Simulation summary

clean NiSi(010) surface (indexed in Pnma with b as the shortest axis), I atom (bonded to H, and to Ni of the surface) of intact adsorbed HI, adsorbed at an areal density of 0.89/nm² by RPBE ΔSCF on r²SCAN+rVV10 geometries (remark: its lab check passed, but had no case like this; the thin slab distorts; the surface is metastable, as it has a lower form; at best metastable, as a reacted form is lower) → I 3d5/2 core-level binding energy relative to E_F (calibrated against one experimental peak) 620.82 eV